DFT results

We ran TASK on r2SCAN geometries on P6_3mc GaN with a substitutional O_N concentration of 6.1×10²⁰ cm⁻³ (1.39% of N sites) (periodic dopants in charge state q = 0, undoped lattice parameters from r2SCAN, w/o SOC) (remark: not checked against measurements) and found that its Fermi level relative to the conduction band minimum in the rigid-band model of the undoped host with the same number of electrons is 0.943 eV and its density of states at E$_F$ with the host bands unperturbed and E$_F$ shifted to give the same electron concentration is 1.3e+21 per eV per cm³.
When a germanium atom occupying a titanium lattice site (GeTi) in titanium disilicide (space group Cmcm, orthorhombic) is calculated with RPBE (remark: not checked against measurements), the defect formation energy relative to the lowest-energy Ge site at the Ti-rich limit where a native defect becomes spontaneous is 4.38 eV, the defect formation energy relative to the lowest-energy Ge site at the Si-rich limit where a native defect becomes spontaneous is 1.10 eV and the defect formation energy relative to the lowest-energy Ge site, with chemical potentials halfway between their extremes is 2.74 eV.
When wz-AlN:Sr,Si with 4.17% Sr and 4.17% Si as percentages of all cation sites (zero stress, one Al$_{44}$Sr$_2$Si$_2$N$_{48}$ special quasirandom structure (SQS)) is calculated with r2SCAN+rVV10, the mean basal-plane Born effective charge of N (⊥ c) is -2.56 e and the mean c-axis Born effective charge of N is -2.70 e.
We ran r2SCAN+rVV10 on O-doped layered hexagonal AlN, held flat, with O on 12.5% of anion sites and 4.17% of cation sites vacant for compensation (Al$_{46}$N$_{42}$O$_6$ cell at its equilibrium lattice parameters) and found that its effective coordination number of aluminum is 4.7, its average bond length l$_{av}$ of Al is 1.933 angstrom, its effective coordination number of nitrogen is 4.7, its average bond length l$_{av}$ of N is 1.941 angstrom, its effective coordination number of oxygen is 3.3 and its average bond length l$_{av}$ of O is 1.864 angstrom.